Calculated properties

* C(100)-(2×1):H diamond, singly H-terminated dimer atoms, etch step H(g) → H (on its neighbour C), with the surface's C-C parted (the first reaction of H• near the C-C back bond of (*C)2(*CH)CH), 1.01 nm² cell: RPBE//r2SCAN+rVV10 (remark: not checked against measurements) adsorption energy before reaction (negative if bound) 0.09 eV, energy of reaction, separated reactants to product 0.83 eV
* solid Hf(C6H6NO)2(OtBu)2 (C6H6NO has SMILES [O-]Cc1ccccn1), molecular crystal, space group P21/c, 8 formula units per primitive cell, hypothetical packing copied from the Ti analogue: r2SCAN-D4//rev-vdW-DF2 (remark: the same calculation in rev-vdW-DF2 missed its lab check on differences between like compounds) static sublimation energy without vibrational contributions 144.3 kJ/mol, sublimation enthalpy at 298 K from the static energy with a −2RT correction 139.4 kJ/mol, DFT-D4 dispersion term in the electronic sublimation energy 83.5 kJ/mol
* a-HfO2 with OH coverage of 6.7 nm⁻², N atom (bonded to 2 C and Si, and to Hf of the surface) of intact adsorbed SiH2(NMe2)2, coverage 0.84 per nm²: r2SCAN+rVV10 (remark: one small patch, and a learned potential made the glass) bond length d(N-C) 1.48 Å, bond length d(N-Si) 1.80 Å, N–Hf(surf) bond length 2.64 Å, vertical offset Δz from the highest non-H atom of the pre-adsorption surface -1.0 Å
* Ti in P6_3/mmc, hexagonal, (11-20) cleavage: r2SCAN (remark: this method missed its lab check; a lower magnetic state may have been missed; in r2SCAN the structure is unstable, or nearly so, even before it's strained; r2SCAN probably overstates the clean faces' magnetism; leaves out plastic flow and lattice trapping) mode I critical stress intensity factor from the Griffith criterion, minimized over crack-front directions 0.78 MPa m^0.5, Griffith fracture toughness K_Ic (max. over crack front orientations) 0.80 MPa m^0.5
* 4H-SiC, Mg-for-Si substitution paired with a B-for-Si substitution, 4H polytype, charge -1, C1 symmetry, local vibrational mode: the 3rd highest of 3, mostly of atoms other than the defect's B, in a phonon gap: r2SCAN (remark: its lab check passed, but had no case like this; the ground state's spin is unsure) ν_harm 657 1/cm, harmonic vibrational frequency with the defect's ¹¹B replaced by ¹⁰B 660 1/cm, harmonic LVM frequency ω with ¹³C instead of ¹²C at one C neighbor 1.67 Å from the defect B atom 649 1/cm
* rutile SnO2 in P4_2/mnm, tetragonal, Tc-for-Sn substitution, net spin 2 μB at charge +1 and 3 μB at charge 0: HISS + one-dimensional multiphonon theory with HSE06 coupling (remark: other routes probably dominate; such values missed their lab check badly, and real capture can be far faster) direct multiphonon electron capture cross-section at 300 K, charge state +1 7.6e-22 cm²
* bare Ir(111) surface, band of the bend of IrH bonded to 9 Ir (2 modes per cell) at the reacting site before the step Cl* + H* → HCl (earlier: HCl dissociates at a bond to H), 1.0 nm² cell: PBEsol (remark: not checked against measurements) IR intensity per cell with the field normal to the surface 0.1 km/mol
* one oxygen atom introduced into the amorphous TiB2 structure, mean over cells: r2SCAN (remark: not checked against measurements; the glass itself settled at a site, which makes this unsure; the glass itself settled at a saddle, which makes this unsure; a most stable site has a host atom moved to another place, and a lower one may have been missed; an unconverged hop may be higher; a lower path may have been missed; a learned potential made the glass) zero-point correction to the activation energy of diffusion -0.03 eV
* bare Ru(0001), C atom (in C14H18Ru; bonded to 3 C and Ru) of reacted Ru(EtCp)2 (rearranged), coverage 0.99 per nm²: PBEsol ΔSCF on r2SCAN+rVV10 geometries (remark: its lab check passed, but had no case like this; other products may be lower; a charge-transfer final state, so the main line may lie higher) C 1s binding energy (referenced to the Fermi level, calibrated to one measured line) 284.78 eV
* Si0.5Ge0.5(100)-(2×1), with one H on each dimer atom, etch step (*Ge)2(*SiH)Ge• + SF6(g) → (*Ge)2(*SiH)GeF + SF5(g) (the dangling bond taking F from SF6), 1.22 nm² cell: r2SCAN+rVV10 (remark: its k-points omit Γ, so the gap may be too wide; one random arrangement of the alloy) E_LUMO of the reacted slab (E_vac = 0, any gas product removed) -3.73 eV
* the aqueous cleavage of the Si-O bond of Si(OH)3-OB(OH)3⁻ (a cluster model of borosilicate glass) by HF2⁻ with NH4⁺, 3 further explicit waters, etchant at 1 mol/L, its parts already together, associative path: LC-ωPBE-D3(BJ)/SMD//B3LYP-D4 (remark: this method missed its lab check; in ωB97M-V/SMD it lies below a neighboring minimum, so is no barrier from that side) Gibbs free energy change from the isolated reactants to transition state 3 (silicon–oxygen bond scission) at 25 °C 24.2 kJ/mol
* aqueous conversion of [Bi(C2H7NO)(OH)(H2O)3]²⁺ (pentagonal pyramidal, singlet, ligand bound by 1 alcohol OH and 1 amine N, protonated at coordinated alcohol O) to [Bi(C2H6NO)(H2O)4]²⁺ (pentagonal pyramidal, singlet, ligand bound by 1 alcohol O and 1 amine N), balanced by liquid water; ligand, in any protonation state: ethanolamine: PBE0-D3(BJ)/SMD//B3LYP-D4 with no outer waters (remark: not checked against measurements) standard ΔG at 25 °C 0.7 kJ/mol
* bare Rh(111) surface, reaction RuCp2 → Ru(C5H5)* + C5H5* (dissociative adsorption), 0.99 nm² cell: r2SCAN+rVV10 (remark: this method missed its lab check on barriers; a barrierless path may exist; a higher saddle may lie on the way; a lower path may exist; crowded by its periodic images; r2SCAN+rVV10's magnetism here may be an artefact; the saddle covers only a later part of the step; the saddle covers only part of the step; the saddle may be that of another motion) backward reaction barrier 0.91 eV
* MoS2, recoil event initiated on the sulfur sublattice, 2H polytype, bonded to 3 Mo, 150-atom cell at 0 K, at r2SCAN+rVV10's lattice, kicked about 3° off [0001], 47° from pointing at a bonded neighbour, on a line that passes 0.2 Å from the S atom 3.1 Å ahead: r2SCAN molecular dynamics largest single-atom E_kin excluding the struck atom, following a recoil of 32.6 eV 17.2 eV, largest single-atom E_kin excluding the struck atom, following a recoil of 35.7 eV 20.6 eV
* amorphous multicomponent oxide with In, Ga and Zn cations in a mole ratio of 3:1:2, O atom (of a hydroxyl; neighbours Zn at 1.95 Å (which has 4 O), In at 2.26 Å (5 O), In at 2.47 Å (7 O); H at 0.972 Å; 0.97 Å from the defect) at interstitial H (charge -1; as a hydroxyl; nearest metals Zn at 2.6 Å, In at 2.8 Å, Ga at 2.8 Å, In at 2.8 Å and Zn at 2.9 Å): HSE06 on r2SCAN geometries (remark: such values missed their lab check; a learned potential made the glass; it may ionize in a larger cell; metals trap two of the electrons, and in HSE06 such forms are almost never as stable as charge +1) C_Q(¹⁷O) -6.99 MHz, quadrupole asymmetry parameter η 0.14
* amorphous In-Ga-Zn oxide (In:Ga:Zn = 3:1:1), Ga atom (neighbours O at 1.87, 1.96, 2.03 and 2.04 Å; H at 1.58 Å; nearest metal Zn at 2.93 Å; 1.58 Å from the defect) at an O vacancy holding two H (charge +2; as one H on metal and a hydroxyl; the missing O was bonded to 1 In and 2 Ga; nearest metals Ga at 1.9 Å, Ga at 2.2 Å, In at 2.8 Å, In at 3.4 Å and In at 3.5 Å): LAK ΔSCF on r2SCAN geometries (remark: not checked against measurements; a learned potential made the glass; without the cell's charged background, about 0.2 eV higher per unit of positive charge) Ga 2p binding energy relative to the average for gallium in the defect-free film -0.27 eV